First-principles data

DFT (PBEsol) gives rhombohedral Hf3ZrMo8 (R3m, no. 160) a unit-cell parameter a of 5.307 Å and a lattice parameter c of 25.99 Å.
DFT (PBEsol) gives the tetragonal calcium copper oxychloride (100) surface (I4/mmm, no. 139) (film thickness 5.7 Å) (remark: doubtful) a density of states N(E) averaged over approximately E_F ± 0.2 eV of 0.254 states/eV per atom.